[DFT (PBEsol)] α-cristobalite SiO2(101) surface with 4.9 single silanol groups per nm², band of the O-H stretch of OH bonded to Si (one mode per cell) at the reacting site before the step Zr-O-H* + HfCl4 → Zr-O-HfCl3* + HCl (earlier: ZrCl4 binds at O-H and loses Cl as HCl, then H2O replaces the grafted group's Cl with OH, releasing HCl (three times)), supercell cross-section 1.6 nm² (remark: not checked against measurements; rough, from few k-points): in-plane IR intensity per cell (x + y) = 200 km/mol
[one-shot HSE06 on r2SCAN+rVV10 orbitals and geometries] freestanding (110) film of cubic-phase CeO2 (fluorite, space group Fm-3m) with a thickness of 8 cation layers, both surfaces substituted, each with 1 × (3 O → 2 N) per 42 Å² (remark: not checked against measurements): surface energy (mean of both faces, relative to the crystal and free NH3 and H2O at 0 K) = 3.0 J m-2, energy relative to the bulk cubic (fluorite, Fm-3m) phase and free NH3 and H2O at 0 K = 971.2 meV per cation, substitution energy relative to the bare film per 3 O replaced with 2 N, with NH3 as reactant and H2O as product (negative if favourable) = 4.748 eV, IE shift vs. bare film (from bulk E_v, avg. of both faces) = -0.67 eV
[HISS] N_O point defect close to the interface of amorphous Al2O3 on amorphous InGaZn4O7, 0.0 Å from interface 1 in a-Al2O3, coordinated by 2 Al and 2 Zn (remark: one site in one model; a metastable level in HSE06; the same calculation in HSE06 missed its lab check): E(0/-1) − E_V, with E_V of amorphous InGaZn4O7 = 2.03 eV
[ωB97M-V/C-PCM//B3LYP-D4] the aqueous cleavage of the Si-O bond of Si(OH)3-OSi(OH)3 (a cluster model of SiO2) by HF, 4 further explicit waters, etchant at 1 mol/L, associative path (remark: this method missed its lab check): Gibbs free energy of association of the separated reactants into the reactant complex at 25 °C = 23.4 kJ/mol, Gibbs free energy of the first transition state (Si-F bond formation) relative to the separated reactants at 25 °C = 63.2 kJ/mol, free energy of intermediate 1 (adduct) at 25 °C with respect to the separated reactants = 28.5 kJ/mol, G_rel of the 2nd TS (H transfer, 25 °C, reference: reactants at infinite separation) = 34.9 kJ/mol, ΔG(IM2) relative to isolated reactants (adduct, T = 25 °C) = 30.6 kJ/mol, ΔG‡ for Si-O bond cleavage via TS3 measured from the separated reactants at 25 °C = 32.1 kJ/mol
[r2SCAN+rVV10] a free-standing (001) film of 6 cation layers cut from polar orthorhombic (Pca21) ZrO2, polar axis c, 1×2 cell, with 2 × (OH⁻ added on the positive face and H⁺ added on the negative face), doped with 1 Ce for Zr per 53 Å² cell, dopants in the outermost cation layer at the polarization's negative face (remark: not checked against measurements; sensitive to the arrangement of H; the k-mesh can miss a band edge): IP of the P+ surface = 6.70 eV, IE of the P⁻ face = 6.35 eV, EA of the positively polarized surface = 4.65 eV, electron affinity E_vac − E_C on the side with negative bound polarization charge = 4.31 eV, calculated VBM–CBM gap (counting any surface states) = 2.0 eV
[PBEsol on HSE06 geometries] monoclinic hafnium(IV) oxide, Li-N pair (Li(i)–N(O)), net charge -1, electron spin 1/2, host O site with 4 bonds to Hf averaging 2.20 Å, symmetry close to C1 (remark: this charge is never the stable one): total hafnium spin population = 0.55 electrons, total lithium spin population = 0.13 electrons, total nitrogen spin population = 0.00 electrons, total oxygen spin population = 0.32 electrons
[RPBE ΔSCF on r2SCAN+rVV10 geometries] clean Cu(100), N atom (bonded to 2 C and Si, and to Cu of the surface) of intact adsorbed SiMe3(NMe2), adsorption density 0.99 nm⁻² (remark: not checked against measurements; the hole is probably overscreened in this small cell): core-level N 1s binding-energy shift (relative to N bonded to 2 C and Si in gaseous SiMe3(NMe2), after adding the adsorbate-free surface's work function) = -0.04 eV
[PBE0-D3(BJ) on r2SCAN+rVV10 geometries] amorphous SiOCN with 11% H (modelled as Si40O40N18C10H14), reaction Si-O + CH3OH → Si-OCH3 + H-O of one molecule with one Si-O bond, at one 1.64 Å bond picked as typical, with the attacked Si bonded to 2 O and 2 C, and the leaving O to 2 Si at an angle of 120° to the bond (remark: the glass is a bond-switching model): calculated E_g (Γ point, unreacted cell without the molecule) = 6.04 eV, calculated reactant-state energy gap of the cell at the Gamma point (molecule alongside) = 6.03 eV